Simulation summary

| formula | symmetry | case | method | remark | substitution energy E_sub [eV] |
|---|---|---|---|---|---|
| Pd3TlH | Pm-3m | Hg-on-Tl substitution (Hg_Tl), 1 of 7 replaced | PBEsol | - | 0.31 |
| SnGe5Si2 | Pmm2 | Pb substituting for Sn, 1 in 4 | r2SCAN+rVV10+SOC | - | 0.64 |
| WNi6Ga | P4/mmm | Si-on-Ga substitution (Si_Ga), 1 of 4 replaced | PBEsol | - | -0.27 |
| MoSi2-type Au2Al | I4/mmm | Ni substituting for Al, 1 in 9 | SevenNet-0 (machine-learned potential) | - | 0.74 |
| Y3Pt2Ni | P21/m | Sr substituting for Y (next to 1 Ni and 6 Pt), 1 in 12 | PET-OMat-S (machine-learned potential) | - | 1.23 |
| KBa2BiO5 | Immm | N-on-O substitution (N_O) (next to 1 Bi), 1 of 20 replaced | HSE06 | - | 4.89 |
| La2Pt4CuSi3 | C222 | In-on-Si substitution (In_Si) (5-fold site), 1 of 9 replaced | r²SCAN | - | 0.61 |
| cadmium cyanamide | R-3m | Zn-on-Cd substitution (Zn_Cd), 1 of 8 replaced | OFR2 | doubtful: it includes the strain energy of another functional's geometry | -0.10 |
| B-Ta2O5 | C2/c | Na substituting for Ta, 1 in 8 | r2SCAN+D3(BJ)-ATM | - | 13.39 |
| Sr3SiCl2 | C2/m | S substituting for Cl, 1 in 10 | HSE06 | - | -0.12 |
| Sc4PtPd2Zn | R-3m | Hf-on-Sc substitution (Hf_Sc) (14-fold site), 1 of 16 replaced | PBEsol | - | 0.54 |
| magnesium selenate | I-4 | vanadium-on-Se substitution, 1 of 8 replaced | BLYP | doubtful: it includes the strain energy of another functional's geometry | -7.18 |
| KLiS | P63/mmc | Cl-on-S substitution (Cl_S), 1 of 8 replaced | r2SCAN+D4 | - | 1.32 |
| Rb2TiBr6 | Fm-3m | Sb substituting for Ti, 1 in 4 | LDA | doubtful: it includes the strain energy of another functional's geometry | 3.72 |
| ordered ZrIn0.5Al0.5 | I-4m2 | vanadium-on-Zr substitution (site 1 of 2), 1 of 18 replaced | r²SCAN | - | 1.29 |
| Ga4Al2N5P | Cm | C substituting for P, 1 in 6 | optPBE-vdW | doubtful: it includes the strain energy of another functional's geometry | -0.06 |